Formula, Space group, System, Theory, Energy of formation [eV per atom], experiment
BaCa4Cu2N4, P4/ncc, -, DFT-HSE06, -0.60, -
AgK3Se, Pnma, -, r2SCAN+rVV10, -0.59, -
Sn4Rh, Ccce, no spin, DFT-r2SCAN, -0.20, -
Ga3ZnON3, P1, -, DFT-r2SCAN, -0.87, -
NiZr7Te14, P3, -, DFT-r2SCAN, -1.02, -
tetragonal praseodymium orthovanadate, I4_1/amd, -, DFT-r2SCAN, -3.25, -
CaMg2AsP, P21/m, -, DFT-r2SCAN, -1.14, -
Nb3F7, I4/mmm, -, r2SCAN+rVV10, -2.92, -
K2SnAs2O8, P-3, -, DFT-r2SCAN, -1.74, -
Zr16PbC8BiTe6, Amm2, -, DFT-r2SCAN, -0.96, -
SnBa3SeS3, R3m, -, DFT-r2SCAN, -1.94, -
CrRhO3, R32, -, DFT-HSE06, -1.61, -
Rh8KSb5, P4/mmm, -, DFT-r2SCAN, -0.42, -
GaCu6Ni5, P6_3, -, DFT-r2SCAN, -0.06, -
TiCs2Cl4, C2/c, -, r2SCAN+U, -2.14, -
lead(II) sulfide, P4/ncc, -, r2SCAN+rVV10, -0.64, PbS (Fm-3m): formation enthalpy = -0.518 eV/atom (298 K)
B4As3P, I-42m, -, DFT-HSE06, -0.20, -
AuRh5Mg6, Cmmm, -, DFT-r2SCAN, -0.52, -
Zn8Mg63GeN48, P3, -, DFT-r2SCAN, -0.77, -
V2AlO4, P2_1/m, -, DFT-r2SCAN, -2.76, -
ReTi2Si, Fm-3m, -, DFT-r2SCAN, -0.46, -
orthorhombic zirconium(IV) nitride, -, -, DFT-r2SCAN, -1.81, -
Ni16Ag6As7, Fm-3m, -, DFT-r2SCAN, -0.15, -
MgZnO2, Fd-3m, -, DFT-HSE06, -2.11, -